## Mo replacing Ti at the (011) twin boundary in C54-phase TiSi2, substituting on the most compressed Ti site, one solute atom per 1.13 nm², with a the shortest axis and c the longest
DFT-r2SCAN results
remark: not checked against measurements
E_seg relative to a substitutional site in bulk TiSi2 (negative if bound): 0.06 eV